Computed values

Q: What does EAM (force field) give for a neutral Cu interstitial in Cu (Fm-3m) (27-atom cell, from the pure elements)?
A: The defect formation energy is 4.40 eV.

Q: What does MEAM (force field) give for the (110) surface of MnNi4 (I4/mmm, #139) (3.4-Å-thick slab)?
A: The specific surface energy is 1.87 J/m^2.

Q: What does DFT-LDA give for a sheet of orthorhombic SiP (Cmc21) (1 layer)?
A: The electron affinity (EA) is 4.23 eV.

Task: estimate the WC result for Lu2AgTl (Fm-3m, #225).
Answer: DOS near EF (about ±0.4 eV) 0.698 states/eV per atom

Task: estimate the r²SCAN result for HgLi3 (Fm-3m, #225).
Answer: DOS near EF (about ±0.4 eV) 0.400 states/eV per atom

Q: What does GGA-PBEsol give for Cs4NaLi3Si2O8 (P1, #1) (remark: doubtful: it includes the strain energy of another functional's geometry)?
A: The enthalpy of mixing ΔH_mix from the P-1 end members Cs2Li2SiO4 and Cs2Na2SiO4 is 16.67 meV/atom.

Q: What does PET-OMat-S (machine-learned potential) give for a Cd_{Al} center (site 2 of 2) in In3Al2PAs4 (Cm, #8) (substituted fraction x = 1/6)?
A: The substitution energy E_sub is 0.94 eV.

Task: estimate the HSE result for the (001) surface of arsenopyrite-type RuSbTe (6.1-Å-thick slab) (remark: doubtful: the gap is so narrow that the bands may be crossed or inverted).
Answer: computed band gap 0.09 eV
Experimentally, bulk RuSbTe (P21/c) has a band gap of 0.5 eV.

Q: What does GGA-PBE give for Al2InGaP4 (P-42m, #111)?
A: The harmonic mean of the directional hole effective masses is 0.269 m₀ and the enthalpy of mixing ΔH_mix from the P-43m end members In3GaP4 and Al3GaP4 is 10.37 meV/atom.

Q: What does DFT-LDA give for IrO2 (P42/mnm) (remark: doubtful: it includes the strain energy of another functional's geometry)?
A: The formation energy from the elements is -1.18 eV per atom.
In experiments on it, the formation enthalpy is -250 kJ/mol.

Task: estimate the GGA-PBEsol result for RbSr3AsSe2 (P4/mmm, #123).
Answer: cell length a 6.417 angstrom and c lattice constant 6.085 angstrom

Task: estimate the GGA-PBE result for the (110) surface of RuCoAl2 (P4/mmm, #123) (4.1-Å-thick slab).
Answer: work function 4.71 eV